Simulation summary

compound  space group  functional  result
CdCa2O3  Immm, orthorhombic  optB88-vdW  electron band mass 0.35 m_e
Ga6InSb7  I-4m2, tetragonal  PET-MAD-S 1.6 (machine-learned potential)  ΔE_f -0.23 eV atom⁻¹